## cubic iridium cobalt germanide (IrCoGe2) (space group Fm-3m, no. 225), (110) surface plane, 6.3 Å slab
HSE06 results
remark: doubtful: it includes the strain energy of another functional's geometry
γ_surf: 0.86 J m-2

## orthorhombic Al2 Ge1 O5 (space group Cmcm, no. 63), (001) surface plane, 14.2 Å slab
r²SCAN results
γ_surf: 1.67 J m-2

## tetragonal magnesium iridium silicide (Mg2IrSi2) (space group P4/mbm, no. 127), (100) surface plane, 15.5 Å slab
r2SCAN+SOC results
γ_surf: 1.75 J m-2

## orthorhombic Cd2 Se1 Te1 (space group Pmc21, no. 26), (110) surface plane, 11.5 Å slab
BLYP results
remark: doubtful: it includes the strain energy of another functional's geometry
γ_surf: 0.13 J m-2

## hexagonal Ba1 Cd1 O1 S1 (space group P63mc, no. 186), (11-20) surface plane, 8.3 Å slab
PBEsol results
γ_surf: 0.56 J m-2

## monoclinic CoNi4Al5 intermetallic (space group C2/m, no. 12), (100) surface plane, 11.7 Å slab
HSE06 results
remark: doubtful: it includes the strain energy of another functional's geometry
γ_surf: 2.02 J m-2

## hexagonal ScCu3Ga2 intermetallic (space group P63/mmc, no. 194), (10-10) surface plane, 7.2 Å slab
PBEsol results
γ_surf: 1.61 J m-2

## trigonal Fe2Co2PtNi intermetallic (space group P-3m1, no. 164), (10-10) surface plane, 14.0 Å slab
HISS results
remark: doubtful: it includes the strain energy of another functional's geometry
γ_surf: 2.03 J m-2

## Ga2BP3 (space group P3m1), (11-20) surface, 5.4 Å film
HSE06 results
γ_surf: 0.79 J m-2

## tetragonal Ti4Fe5Ga intermetallic (space group P4/mmm, no. 123), (101) surface plane, 8.6 Å slab
PET-OMat-S (machine-learned potential) results
γ_surf: 2.58 J m-2

## tetragonal Ca1 Cl2 I2 Rb2 (space group I4/mmm, no. 139), (100) surface plane, 5.3 Å slab
PET-MAD-S 1.6 (machine-learned potential) results
γ_surf: 0.19 J m-2

## trigonal Pd2Ag7 intermetallic (space group P-31m, no. 162), (10-10) surface plane, 8.5 Å slab
HSE06 results
remark: doubtful: it includes the strain energy of another functional's geometry
γ_surf: 1.07 J m-2

## tetragonal RhAg8 intermetallic (space group I4/mmm, no. 139), (100) surface plane, 8.5 Å slab
vdW-DF2 results
remark: doubtful: it includes the strain energy of another functional's geometry
γ_surf: 0.63 J m-2

## orthorhombic Ti3TaW4 intermetallic (space group Cmm2, no. 35), (100) surface plane, 4.7 Å slab
PBEsol results
γ_surf: 2.98 J m-2

## RbCoBiCl6 (space group P312), (11-20) surface, 13.4 Å film
r2SCAN+rVV10 results
remark: doubtful: it includes the strain energy of another functional's geometry
γ_surf: 0.22 J m-2

## tetragonal MnPd2Ga intermetallic (space group I4/mmm, no. 139), (100) surface plane, 7.9 Å slab
MACE-MPA-0 (machine-learned potential) results
γ_surf: 1.27 J m-2

## tetragonal Y4Ag3Zn intermetallic (space group P4/mmm, no. 123), (110) surface plane, 7.5 Å slab
PET-OMat-S (machine-learned potential) results
γ_surf: 0.89 J m-2

## orthorhombic TiCo intermetallic (space group Cmcm, no. 63), (001) surface plane, 7.9 Å slab
r2SCAN+rVV10 results
γ_surf: 2.74 J m-2

## orthorhombic Sr5Ca intermetallic (space group Pmmn, no. 59), (010) surface plane, 18.7 Å slab
rev-vdW-DF2 results
remark: doubtful: it includes the strain energy of another functional's geometry
γ_surf: 0.48 J m-2

## Ti2NbZn (space group I4/mmm), (100) surface, 3.9 Å film
LDA (VWN) results
remark: doubtful: it includes the strain energy of another functional's geometry
γ_surf: 2.05 J m-2

## tetragonal Sc4HfNi5 intermetallic (space group P4/mmm, no. 123), (110) surface plane, 8.8 Å slab
r²SCAN results
γ_surf: 1.46 J m-2

## tetragonal Nb3Ni2 intermetallic (space group I4/mmm, no. 139), (110) surface plane, 6.8 Å slab
AM05 results
remark: doubtful: it includes the strain energy of another functional's geometry
γ_surf: 2.46 J m-2

## monoclinic HfTiNi2 intermetallic (space group P21/m, no. 11), (010) surface plane, 5.9 Å slab
LDA results
remark: doubtful: it includes the strain energy of another functional's geometry
γ_surf: 2.43 J m-2

## tetragonal Ni6 Sb1 Te2 (space group I4mm, no. 107), (100) surface plane, 7.5 Å slab
PET-OMat-S (machine-learned potential) results
γ_surf: 0.96 J m-2

## Ag5Al6 (space group C2/m), (001) surface, 13.3 Å film
HSE06 results
remark: doubtful: it includes the strain energy of another functional's geometry
γ_surf: 1.16 J m-2

## cubic rubidium tungsten bromide (Rb2WBr6) (space group Fm-3m, no. 225), (111) surface plane, 11.9 Å slab
PET-MAD-S 1.6 (machine-learned potential) results
γ_surf: 0.09 J m-2

## La3CoAl3Si2 (space group P-62m), (10-10) surface, 18.4 Å film
r2SCAN+rVV10 results
γ_surf: 1.22 J m-2

## MoMnGaC (space group P-3m1), (11-20) surface, 5.9 Å film
HSE12 results
remark: doubtful: it includes the strain energy of another functional's geometry
γ_surf: 1.99 J m-2

## monoclinic As1 Au1 Te1 (space group P21/c, no. 14), (001) surface plane, 12.9 Å slab
PBEsol results
γ_surf: 0.44 J m-2

## monoclinic cesium tin mercury telluride (Cs2SnHg2Te4) (space group C2/m, no. 12), (010) surface plane, 7.0 Å slab
WC results
remark: doubtful: it includes the strain energy of another functional's geometry
γ_surf: 0.26 J m-2

## orthorhombic titanium carbide (Ti2C) (space group Pnma, no. 62), (100) surface plane, 14.9 Å slab
r2SCAN+D3(BJ)-ATM results
γ_surf: 3.06 J m-2

## monoclinic Ga2 In3 P3 Sb2 (space group Cm, no. 8), (010) surface plane, 8.4 Å slab
PET-OMat-S (machine-learned potential) results
γ_surf: 0.43 J m-2